First-principles data

one-shot HSE06 on r2SCAN+rVV10 orbitals and geometries run on M-phase (P21/c) HfO2 (-111) film with 6 layers of metal ions and vacuum on both sides, bare, doped with 1 Al for Hf and 1 interstitial H per 44 Å² cell, dopants in the middle layers (remark: not checked against measurements; the k-mesh can miss a band edge) finished: ionization potential (IP) at the face with the higher vacuum level = 7.59 eV, ionization energy (IE) on the side with the lower vacuum energy = 7.34 eV, electron affinity of the surface with the higher vacuum level = 2.39 eV, electron affinity (EA) on the lower-vacuum-level side = 2.14 eV, computed energy band gap (counting any surface states) = 5.20 eV
r2SCAN+SOC run on PtSbS (P213), r2SCAN structure finished: ⟨v_F⟩ = 3.88 ×10⁵ m/s
r2SCAN meta-GGA run on threefold-coordinated Si atom bonded to two Si and one O, close to the interface of Hf0.5Zr0.5O2/SiO2 on Si(001), 0.5 Å into the Si from interface 4, the lower (001) face of Si against SiO2 (remark: one site in one model; one charge is only metastable; the same calculation in HSE06 failed its lab check) finished: Fermi energy relative to the Si VBM at which charge states +1 and 0 are equally stable = -0.02 eV, Fermi energy relative to the Si VBM at which charge states 0 and -1 are equally stable = 0.85 eV
r2SCAN meta-GGA run on Σ37 (43-70)[0001] symmetric tilt grain boundary in hcp Ru (remark: not checked against measurements; may depend on the cell's size) finished: Griffith work of fracture to the crystal's plain, relaxed surfaces = 5.59 J/m^2
transition-state theory on rev-vdW-DF2//r2SCAN+rVV10 run on amorphous SiO2 with 4.1 OH per 100 Å² of surface, reaction O-H* + Hf(NMe2)4 → O-Hf(NMe2)3* + HNMe2 (Hf(NMe2)4 = tetrakis(dimethylamido)hafnium) at a full inhibitor layer of HCOOH (bound by HCOOH + OH* → CHO2* + H2O; 4.1 per nm²), less one molecule per cell,, 1.45 nm² cell, gas at 10 Pa (remark: not checked against measurements; from a constrained structure, not a true saddle; one patch of a glass that a learned potential made; the slab has a lower form; with estimated vibrations) finished: Arrhenius E_a of the reaction from the adsorbed state at 250 °C = 0.04 eV, log10 k_fwd (k_fwd in s⁻¹, adsorbed reactant) at 250 °C = 12.7, log10 of the rate constant of the reverse reaction in s⁻¹ at 250 °C = 3.5, decadic logarithm of the reaction probability per incident molecule at 250 °C = -2.6
HSE06-D3(BJ) run on hydroxylated α-Al2O3(0001) (15.3 bridging OH/nm²), band of the rock of CH3 bonded to Si (the 3rd highest in wavenumber of 3 such; one mode per cell) at the reacting site after the step O-H* + SiMe3Cl → O-SiMe3* + HCl, 1.4 nm² cell (remark: such values missed their lab check in r2SCAN+rVV10; the product may have lower forms) finished: harmonic vibrational wavenumber ν̃ = 675 cm^-1
r2SCAN+rVV10 run on nitrogen substituted on the oxygen site at the 180° domain wall on (100) in ferroelectric Pca2_1 Hf0.5Zr0.5O2, with the tetragonal pattern reversed and the polar layers in register, cations ordered in planes that alternate along c, charge -1, defect at (0.25, 0.75, 0.25) of the non-polar parent's cell, 3-fold O site, one defect per 51 Å² of wall (remark: not checked against measurements; the wall doesn't stay at some places; uncorrected for its images' field, which can attract the wall) finished: energy of attraction between the defect and the domain wall (negative if they repel) = 0.041 eV
transition-state theory on ωB97M-V//r2SCAN+rVV10 run on chlorine-passivated silicon (001) 2×1 surface having SB steps with rebonded edge atoms, reaction GeH4(g) + Cl* → H* + GeH3Cl(g) (exchange with a surface group; the two bonds swap partners) at a surface Si atom that is rebonded to a step, 4.73 nm² cell (remark: not checked against measurements) finished: log₁₀ of the first-order rate constant for reaction from the adsorbed state, in s⁻¹, at 800 °C = 4.0
LDA on r2SCAN+rVV10 geometries run on polar o-phase (Pca21) Hf0.5Zr0.5O2 (001) film with 6 layers of metal ions and vacuum on both sides, polar axis c, Hf and Zr in alternate planes, 1×2 cell, with 2 × (OH⁻ added on the positive face and H⁺ added on the negative face), doped with 1 La for Hf and 1 interstitial H per 53 Å² cell, dopants in the middle layers (remark: not checked against measurements; includes a lasting rearrangement of the host) finished: dopant formation energy with H2O and hexagonal La2O3 as sources and monoclinic HfO2 as sink = -0.479 eV per La
RPBE//r2SCAN+rVV10 run on TiN (100), bare, full inhibitor layer of chlorotrimethylsilane (bound by SiMe3Cl → SiC3H9* + Cl*), 1.78 nm² cell, 2.2 molecules per nm² (remark: r2SCAN+rVV10 missed its lab check on layers' densities and losses; its electronic state is in doubt) finished: mean reaction energy per molecule = 1.06 eV, adsorption reaction energy of the weakest-bound molecule in the layer (negative = exothermic) = 1.86 eV
r2SCAN+rVV10 run on O vacancy near the interface between amorphous HfO2 and monolayer WSe2, HfO2 on top, 2.0 Å into the amorphous HfO2 from interface 1, total charge 0, reaction: the O vacancy + H2 → 2 H on its cations (remark: one path at one site in one model; the start was held apart, and is no minimum; the H2 is bound to the site; a doubtful saddle; no saddle lies above both ends; only H's modes are counted; not checked against measurements) finished: ΔZPE of the forward barrier for H = 0.000 eV, zero-point energy of the transition state minus that of the reactant state, with deuterium = 0.000 eV, zero-point shift of the backward barrier, protium = 0.013 eV, change in reverse barrier height due to zero-point energy, D case = 0.009 eV, change in reaction energy due to zero-point energy, for hydrogen = -0.013 eV, ZPE(final state) − ZPE(initial state), D isotope = -0.009 eV
PBE0-D3(BJ)//ωB97X-D3(BJ) run on gas-phase DEA reaction InCl(NH2)2 + e⁻ → In(NH2)2⁻ + Cl (remark: not checked against measurements) finished: thermodynamic threshold (T = 0 K) = 2.29 eV
CCSD(T)//ωB97X-D3(BJ) run on the gas-phase dissociative ionization e⁻ + AsH(NMe2) → AsH⁺ + NMe2 + 2 e⁻ (remark: not checked against measurements) finished: thermodynamic threshold (T = 0 K) = 11.88 eV
DFT (PBEsol) run on cobalt-doped HfO2, antipolar orthorhombic phase (Pbca), 6.25% of cation sites doped, 3.12% of oxygen sites vacant as compensation, stress-free, one quasi-random Hf30Co2O62 cell (remark: not checked against measurements) finished: total energy relative to the ferroelectric orthorhombic phase (Pca21) = -13.7 meV per formula unit
optB88-vdW//rev-vdW-DF2 run on NO adlayer on the Si-terminated WSi2(112) surface (tetragonal phase), 1.24 nm² cell (remark: not checked against measurements; the surface itself rearranges) finished: average chemisorption or physisorption energy per adsorbate at 3.2 per nm², negative if bound = -2.92 eV, average chemisorption or physisorption energy per adsorbate at 4.8 per nm², negative if bound = -2.92 eV
DD-PBE0 run on substitutional N at the O site in amorphous InGaZnO4, at an O site originally bonded to Zn at 1.91 Å, In at 2.16 Å, In at 2.16 Å, In at 2.29 Å (remark: a learned potential made the glass; not checked against measurements, and a related check on crystals missed; one site in one model) finished: trap depth E_c − E_t (+1/-1) = 1.58 eV, trap level E_t − E_v (+1/-1) = 1.85 eV
transition-state theory on r2SCAN+rVV10 run on bare W(110) slab, tetrakis(dimethylamido)molybdenum adsorbed on a full inhibitor layer of butanethiol (bound by BuSH → C4H9* + S* + ½ H2; 2.7 per nm²), less one molecule per cell,, 1.48 nm² cell, gas at 10 Pa (remark: not checked against measurements; it binds more strongly between the inhibitors; rates may be too high at low temperature; with estimated vibrations) finished: base-10 logarithm of the equilibrium fractional coverage of the intact adsorbate at 250 °C, without reactions = -4.2
rev-vdW-DF2//r2SCAN+rVV10 run on amorphous HfO2 with 6.7 OH per 100 Å² of surface, reaction Hf(NMe2)4 → HfC8H24N4(H)* (in which the surface's O-H bond parts, with what it took from the surface in brackets; Hf(NMe2)4 = tetrakis(dimethylamido)hafnium) at a full inhibitor layer of benzenethiol (bound by PhSH + OH* → C6H5S* + H2O; 4.2 per nm²), 1.19 nm² cell (remark: not checked against measurements; a product has no bond to the surface, and might desorb; one patch of a glass that a learned potential made; other bonds change too) finished: energy change of reaction from isolated reactants to adsorbed products = -0.05 eV
ωB97M-V//ωB97X-D3(BJ) run on CuCl⁺ + PH3 dissociation channel of isolated CuCl(PH3)⁺ (remark: not checked against measurements; the double hybrid and the other functionals disagree) finished: energy change on dissociation at 0 K = 2.43 eV
PBE0-D3(BJ)//ωB97X-D3(BJ) run on splitting of a free TaCl4(OH) molecule into neutral TaCl3(OH) and Cl fragments (remark: not checked against measurements) finished: dissociation energy at 0 K = 3.83 eV
transition-state theory with Eckart tunneling on PBE0-D3(BJ)//ωB97X-D3(BJ) run on gas-phase abstraction Ti(N(CH3)2)4 + CH3 → Ti(CH3NCH2)(N(CH3)2)3 + CH4 (remark: not checked against measurements) finished: log10 of the high-pressure-limit rate constant (cm³ molecule⁻¹ s⁻¹) at 100 °C = -14.5, log10 of the high-pressure-limit rate constant (cm³ molecule⁻¹ s⁻¹) at 200 °C = -14.2, log10 of the high-pressure-limit rate constant (cm³ molecule⁻¹ s⁻¹) at 300 °C = -13.9, log10 of the high-pressure-limit rate constant (cm³ molecule⁻¹ s⁻¹) at 400 °C = -13.7
transition-state theory on r2SCAN+rVV10 run on non-crystalline Hf2Si2O5N2, reaction Hf-N + H2O → Hf-OH + H-N of one molecule with one Hf-N bond, at one 2.08 Å bond picked for a low transition state and for a low product, with the attacked Hf bonded to 3 N and 2 O, and the leaving N to 1 Si and 2 Hf at angles of 97° and 117° to the bond (remark: not checked against measurements; a learned potential made the glass; other bonds change too; the search is unsure in glasses with a metal; includes the molecule's move from another atom, where it may react more easily; the attacked bond doesn't fully break; no tunnelling or back reaction) finished: decadic logarithm of the rate coefficient in s⁻¹ for a molecule in the site neighbouring the bond at 400 °C = 12.7, decadic logarithm of the rate coefficient in s⁻¹ for a molecule in the site neighbouring the bond at 900 °C = 12.9
r2SCAN meta-GGA run on Ge-doped GaAs (F-43m, 6.9×10²⁰ cm⁻³, 3.12% of As sites substituted), periodic array of neutral dopants, at the undoped r2SCAN lattice, no spin-orbit coupling (remark: not checked against measurements) finished: valence band maximum relative to the Fermi level = 0.213 eV, depth of E_F below the CB edge = 1.094 eV
B3LYP-D4/C-PCM run on intermediate state in Ge-O bond cleavage by H3PO4(aq) in SiGe modeled as the cluster GeH2(SiH3)-OH, 3 further explicit waters, etchant at 1 mol/L, associative path; at this point: adduct finished: Ge–O distance to the leaving group = 2.483 Å